Calculated properties

Q: What does HSE06 give for the C interstitial (C(i)) in alpha-Al2O3 (space group R-3c) (charge +1, spin 1/2, about C1 symmetry, nucleus: Al with 5 O at 1.80 to 2.06 Å and 1 C at 1.86 Å, 1.86 Å from the atom with the most spin) (remark: this charge is never the stable one)?
A: The ²⁷Al C_Q is -19.4 MHz, the asymmetry parameter η is 0.39, the net spin within the atom's Voronoi cell is 0.007 electrons, the s contribution to the site's PAW-sphere spin magnetisation is -0.003 electrons, the p-orbital spin population in the atom's PAW sphere is -0.002 electrons and the d-orbital spin population in the atom's PAW sphere is 0.004 electrons.